Calculated properties

Q: What does PBEsol give for trigonal Mg3Cd3S2Se4 (No. 156)?
A: The hole effective mass (harmonic mean over directions) is 0.439 m_e.

Q: What does PET-OMat-S (machine-learned potential) give for tetragonal CuMnTi4 (No. 123)?
A: The lowest optical phonon frequency at Γ (imaginary shown as negative) is 85.15 cm-1.

Task: estimate the SevenNet-0 (machine-learned potential) result for TaCo4Ti5 (P4/mmm) (remark: doubtful: it relaxed to a cell whose proportions differ from the given one's by over 8%).
Answer: E_form -0.37 eV atom⁻¹

Task: estimate the HISS result for phi-In2Ag (No. 140) (+1.5% uniaxial strain along [001], other dimensions held).
Answer: density of states within about 0.2 eV of the Fermi energy 0.327 states/eV per atom

Task: estimate the r2SCAN-L result for CaAuSb (P63mc) (+1.6% biaxial strain in the (10-10) plane).
Answer: theoretical electronic band gap 0.00 eV

Task: estimate the PBEsol result for AlAs2GaN4 (I-4).
Answer: optical reflectance for 589 nm light 32.58 %, index of refraction at 589 nm 2.434, k (589 nm) 1.627, index of refraction at 193 nm 2.065 and k (193 nm) 2.103

Q: What does PET-MAD-S 1.6 (machine-learned potential) give for trigonal GaAl6ScP8 (No. 156)?
A: The E_form is -0.74 eV atom⁻¹.

Q: What does LDA give for monoclinic VMo2WO8 (No. 10)?
A: The density of states within about 0.4 eV of the Fermi energy is 0.492 states/eV per atom.

Q: What does RPA@r2SCAN give for rhombohedral RhNaSe2 (No. 166) (remark: doubtful: it includes the strain energy of another functional's geometry)?
A: The E_form is -0.82 eV atom⁻¹.

Q: What does r2SCAN+D3(BJ) give for trigonal silicon diselenide (No. 164) (+0.75% biaxial strain in the (0001) plane)?
A: The theoretical lowest direct bandgap is 1.478 eV.

Q: What does HSE06+D3(BJ) give for triclinic C8H6I4 (No. 2) (at 4.5 GPa)?
A: The volume per atom is 13.4 Å^3/atom.

Q: What does MACE-MPA-0 (machine-learned potential) give for TaTi3O8 (R-3)?
A: The Hill shear modulus is 95.65 GPa, the modulus of elasticity (Hill average) is 252.5 GPa, the C11 is 380.1 GPa, the C12 is 164.5 GPa, the C13 is 192.8 GPa and the C33 is 266.9 GPa.

Task: estimate the r2SCAN result for orthorhombic AlWO4 (No. 65) (+1.5% uniaxial strain along [010], other dimensions held).
Answer: mean NN distance 1.908 Å, minimum first-shell distance around Al 1.892 Å and longest Al–neighbour distance in the first coordination sphere 1.933 Å

As measured, unstrained FeCo2Si (L2_1 Heusler, Fm-3m) has a saturation moment per atom of 1.5 μB.
Q: What does PBEsol give for cubic FeCo2Si (No. 225) (-1.5% uniaxial strain along [111])?
A: The magnetic moment is 1.29 Bohr magnetons per atom.

Q: What does sX-LDA give for monoclinic ordered PbTe0.5S0.25Se0.25 (No. 8)?
A: The theoretical electronic band gap is 1.04 eV.

Q: What does rev-vdW-DF2 give for monoclinic ordered Sn0.5Ge0.5Bi2Te4 (No. 8) (+3% uniaxial strain along [010], other dimensions held)?
A: The strain energy E_s is 5.958 meV/atom and the stress along the uniaxial loading direction (positive for tension) is 1.900 GPa.